First-principles data

Ga2 Mo1 Nb5 (P-4m2)
functional: r²SCAN
E$_{form}$: -0.23 eV per atom

Fe2 Se3 V1 (P2$_1$/m)
functional: r2SCAN+rVV10
bulk modulus: 32 GPa

Ru1 Si1 V2 (P4$_1$22)
functional: r²SCAN
E$_{form}$: -0.61 eV per atom

In2MoS2 (P63/mmc)
functional: vdW-DF-cx
net magnetization: 0.00 μB/atom

Cs4 O7 Ti2 Tl2 (P2$_1$/c), temperature: 300
functional: Boltzmann equation in PET-MAD, on a structure that the potential relaxed and DFT didn't
average lattice thermal conductivity at room temperature from the Boltzmann transport equation with a machine-learned potential: 0.44 W/m-K
MLIP-BTE lattice thermal conductivity κ$_L$ in the best-conducting direction at room temperature: 0.49 W/m-K
Boltzmann-transport lattice thermal conductivity κ$_l$ along the poorest-conducting direction at room temperature from a machine-learned force field: 0.34 W/m-K
lattice thermal conductivity anisotropy ratio κ$_{max}$/κ$_{min}$ at room temperature (BTE, machine-learned potential): 1.45
MLIP-BTE average κ$_{lat}$ at room temperature with no isotope scattering: 0.44 W/m-K
mean frequency-normalised phonon linewidth at room temperature from MLIP-based Boltzmann transport: 7.71 %

Mo3 S8 Te6 W4 (P-3)
functional: r²SCAN
electronic part of the relative permittivity at the r²SCAN level: 12.84

ZrSnO4 (Pmmm)
functional: r²SCAN
cell volume per atom: 12.5 Å³ per atom

Li1 Nb1 O6 W1 (R3)
functional: r²SCAN
net magnetization: 0.00 μB/atom